DFT results

Ca$_2$ZnNBi (P4/mmm) | TM | density of states within about 0.4 eV of the Fermi level: 0.131 states/eV per atom